HISS+SOC run on dimolybdenum nitride (#166), external pressure of 8 GPa (remark: without LO-TO splitting) finished: maximum zone-center phonon frequency (no LO-TO splitting) = 709 cm⁻¹
GGA-PBEsol run on SrZn₂P (#119) finished: formation energy from the elements = -0.43 eV atom⁻¹
PET-OMAD-S (machine-learned potential) run on In5P3Sb2 (R3m) finished: VRH shear modulus G = 23.22 GPa, modulus of elasticity (Hill average) = 60.78 GPa, elastic stiffness coefficient c11 = 85.75 GPa, elastic stiffness coefficient c12 = 36.53 GPa, elastic stiffness coefficient c13 = 33.18 GPa, elastic stiffness coefficient c33 = 99.43 GPa
ωB97X run on Cs2CoS2F (P-3m1), +2.25% uniaxial strain along [0001] finished: V/N = 22.6 Å3/atom